First-principles data

At the r2SCAN+rVV10 level, the reaction O-H* + Hf(NEtMe)4 → O-Hf(NEtMe)3* + HNEtMe (first ligand exchange) on hydroxylated monoclinic ZrO2(-111), with 2.3 terminal OH, 2.3 bridging OH and 2.3 H2O per nm² (1.33 nm² cell) shows a Hf-O internuclear distance across the new bond in the optimized product structure of 2.08 angstrom.

According to r2SCAN+rVV10, a C atom (bonded to H, 2 C and Co; one of 5 alike) of intact adsorbed CoCp(CO)2 on bare amorphous InGaZnO4 substrate (at a coverage of 0.86/nm²) (remark: one small patch, and a learned potential made the glass; a bond of the surface opens) has a bond length d(C-H) of 1.08 angstrom, a shortest C–C bond length of 1.42 angstrom, a max. C-C bond distance of 1.43 angstrom, a bond length d(C-Co) of 2.07 angstrom and a z − z(top heavy atom of the adsorbate-free surface) of 1.7 angstrom.